Simulation summary

formula & symmetry & case & theory & remark & WF [eV] & experiment \\
\hline
monoclinic In1 N5 Sc4(1 0 0) slab & C2/m, No. 12 & film thickness 9.2 Å & PBE & - & 3.13 & - \\
BaFe2S4 & I4/m & (100) surface, 3.6 Å film & LDA & doubtful & 4.51 & - \\
tetragonal As1 Li1 Mn1(1 0 0) slab & P4/nmm, No. 129 & film thickness 5.7 Å & PBE & not the ground state & 3.25 & - \\
PtNiSi2 & Pmc21 & (010) surface, 17.6 Å film & PBE & - & 4.69 & - \\
tetragonal Ca1 Co2 P2(1 0 0) slab & I4/mmm, No. 139 & film thickness 3.8 Å & LDA & - & 4.17 & - \\
orthorhombic Mo1 Si8 W3(0 1 0) slab & Cmmm, No. 65 & film thickness 7.9 Å & PBE & - & 4.46 & - \\
cubic B6 Sr1(1 1 0) slab & Pm-3m, No. 221 & film thickness 14.8 Å & PBE+D3(BJ) & - & 4.77 & B6 Sr1 (Pm-3m): work function 2.67 eV (thermionic emitter) \\
AlB2 & P6/mmm & (11-20) surface, 7.5 Å film & rSCAN & - & 4.98 & - \\